Computed values

Within PBE+D3(BJ), a sheet of Sb4SSeTe4 (C2/m) (2 layers) is found to have an ionisation energy of 4.73 eV.

The (010) surface of PbSnS₂ (lead tin sulfide) (Amm2, No. 38) (8.1 Å slab) was studied in HSE06@PBE, where its ionisation energy equals 5.57 eV.

Within PBEsol, a two-dimensional crystal of HfNCl is found to have an ionisation energy of 6.74 eV.

Within HSE06@PBE, the (11-20) surface of Na₃YCl₆ (sodium yttrium chloride) (R-3, No. 148) (10.5 Å slab) is found to have an ionisation energy of 8.05 eV.

Within PBE, the (100) surface of In2SeS (Pmn21) (6.1 Å film) is found to have an ionisation energy of 5.31 eV.

A two-dimensional crystal of BiSb₃Se₄Te₂ (Pm, No. 6) (2L) was studied in HSE06@PBE, where its ionisation energy equals 5.37 eV.

A (001) film of HfTiO4 (about 7 Å thick (on the ordered crystal's own axes), with Te for the outermost O) was studied in optB86b-vdW+U, where its ionisation energy equals 5.17 eV.

The (10-10) surface of 4H-SiC (film thickness: 5.4 Å, termination: H) was studied in LDA, where its ionisation energy equals 5.24 eV.

The (001) surface of Sc₂AlN₃ (scandium aluminum nitride) (Immm, No. 71) (13.9 Å slab) was studied in PBE, where its ionisation energy equals 3.41 eV.

The (11-20) surface of BeZn₂S₂Se (P3m1, No. 156) (5.6 Å slab) was studied in HSE06@PBE, where its ionisation energy equals 6.67 eV.

The (0001) surface of Mg₃P₂ (magnesium phosphide) (P-3m1, No. 164) (13.0 Å slab) was studied in optB88-vdW, where its ionisation energy equals 3.99 eV.

Within optB88-vdW, a sheet of MnBi2Te4 (R-3m) (1 layer) is found to have an ionisation energy of 4.85 eV.

The (0001) surface of LuInO₃ (lutetium indium oxide) (R-3, No. 148) (9.8 Å slab) was studied in r2SCAN, where its ionisation energy equals 3.90 eV.

Within LDA, a two-dimensional crystal of alpha-SnO (P4/nmm, No. 129) (5L) is found to have an ionisation energy of 4.49 eV. Measurements on SnO (P4/nmm) find an ionisation energy of 4.65 eV (film, p-type, measured in air, photoelectron spectroscopy in air).

The (010) surface of InAl₂AsSb₂ (Cm, No. 8) (8.7 Å slab) was studied in HSE06+D3(BJ), where its ionisation energy equals 5.30 eV.

Within LDA, the (10-10) surface of wurtzite AlP (13.5 Å slab) is found to have an ionisation energy of 5.74 eV.

A sheet of Ge10SiCP12 was studied in SCAN, where its ionisation energy equals 5.93 eV.

Within r2SCAN+D3(BJ)-ATM, a two-dimensional crystal of H₂Al₂SO₃ (remark: doubtful) is found to have an ionisation energy of 2.87 eV.

Within PBEsol, the (11-20) surface of MgZnO2 (P3m1) (9.8 Å film) is found to have an ionisation energy of 5.73 eV.

A two-dimensional crystal of GeBi₂Te₄ (R3m, No. 160) (1L) was studied in rev-vdW-DF2 (remark: doubtful), where its ionisation energy equals 5.42 eV.

A two-dimensional crystal of GaSe (gallium selenide) (with -0.8% equibiaxial strain applied in the sheet plane) was studied in PBEsol, where its ionisation energy equals 5.92 eV.

The (100) surface of PdSeS (Pca21) (5.8 Å film) was studied in HSE06, where its ionisation energy equals 6.02 eV.

Within HSE06, the (11-20) surface of In₂NP (P3m1, No. 156) (7.8 Å slab) is found to have an ionisation energy of 5.64 eV.

Within PBEsol, the (110) surface of diamond-cubic Ge (Fd-3m) (6.0 Å film, hydrogen-capped) is found to have an ionisation energy of 4.56 eV.